Calculated properties

PBE0-D3(BJ) run on gaseous Ti(NMe2)3(OH) finished: interatomic distance between the central titanium atom and the nitrogen atom of the ligand = 1.894 Å, interatomic distance between the central titanium atom and the oxygen atom of the ligand = 1.833 Å, IAO atomic charge at the Ti center = 1.37 e, Q_Bader of the central Ti = 2.17 e
B3LYP-D4/C-PCM run on second transition state in the aqueous cleavage of the Ti-N bond of Ti(NH2)3-NHTi(NH2)3 (a cluster model of a nitrogen-rich nitride of Ti) by H2O2 (keeping its O-O bond), 3 further explicit waters, etchant at 1 mol/L, a path on which the metal first binds the new group; at this point: H transfer finished: Ti–N(leaving group) distance = 2.153 Å, magnitude of the imaginary wavenumber = 761 1/cm